DFT results

IrF₅* → IrF₄* + F* on Ir(111)
functional: rev-vdW-DF2
remark: further bonds break past the saddle
d(Ir–F) at the transition state for the bond being cleaved: 2.54 Å
magnitude of the imaginary frequency at the transition state in the rigid-slab approximation: 149 cm-1
transition-state net Bader charge of the adsorbate: -1.28 e
ZPE correction to Ea,fwd: -0.03 eV

IrF₄* dissociation to IrF₃* + F* on the IrAl(110) surface exposing both Al and Ir
functional: rev-vdW-DF2
remark: the saddle has no imaginary mode on a rigid slab; further bonds break past the saddle
d(Ir–F) at the transition state for the bond being cleaved: 3.17 Å
transition-state net Bader charge of the adsorbate: -2.61 e
ZPE correction to Ea,fwd: -0.05 eV